Crystal	Space group	Case	Theory	Remark	Result
CoLaSi	P4/nmm, No. 129	-	SevenNet-0 (machine-learned potential)	-	lowest zone-center optical phonon frequency (negative if imaginary) 73.35 cm^-1
GaCsH₂	Cmcm, No. 63	-	r2SCAN	-	E_form -0.31 eV atom⁻¹
Ti2WNi	Fm-3m	-	EAM (force field)	without LO-TO splitting	ω_max(Γ) 247 cm^-1
Ta8CoSi3	P422	-	r2SCAN	-	density 13.86 g/cm^3; average nearest-neighbor distance ⟨d_NN⟩ 2.559 Å; cell length a 6.184 Å; unit cell dimension c 4.985 Å; average bond length from Si to its 10 closest atoms 2.619 Å; average bond length from Co to its 10 closest atoms 2.572 Å
ordered HgSe₀.₄Te₀.₆	R3m, No. 160	+1.5% uniaxial strain along [1-100]	HSE06	-	volume per atom 33.1 A^3/atom
Li₃SbS₄	I4̄2m, No. 121	-	r2SCAN	-	ε(0) 6.6
ordered Sc₀.₅Al₀.₅N	P4/nmm, No. 129	-	PBEsol	-	E_form -1.62 eV atom⁻¹
ordered Ba₀.₅Ca₀.₅LiZn	P3̄m1, No. 164	-	r²SCAN+SOC	-	volume per atom 27.5 A^3/atom
TiMo2Ga	P4/mmm	-	HSE06	doubtful: it includes the strain energy of another functional's geometry	E_form -0.19 eV atom⁻¹
ordered Sn₀.₁₂₅Ge₀.₇₅Si₀.₁₂₅	P3m1, No. 156	at 1.5 GPa	revTPSS	-	volume per atom 23.6 A^3/atom
In2Al2SbAs3	P-4m2	+0.75% uniaxial strain along [001]	PBEsol	-	strain energy E_s 0.236 meV atom⁻¹; uniaxial stress (+ tensile, − compressive) 0.381 GPa
Bi₂SrO₄	R3̄m, No. 166	+3% uniaxial strain along [11-20]	PBEsol+D3(BJ)	-	strain energy E_s 1.906 meV atom⁻¹; uniaxial stress (+ tensile, − compressive) 1.077 GPa
Ta₂Hf₂CN₃	P3m1, No. 156	-	r2SCAN	-	E_form -1.35 eV atom⁻¹
MnNbRb₂F₆	Fm3̄m, No. 225	-	PBEsol	doubtful: a reported test of magnetic order or of stability may not show what is said of it	net magnetic moment μ 0.20 μ_B/atom
Ag₃Pt₂	R3̄m, No. 166	-	PBEsol	-	volume per atom 15.8 A^3/atom
Ag₂RhBa	R3̄m, No. 166	-	PBEsol	-	Debye temperature from elastic constants 191.7 K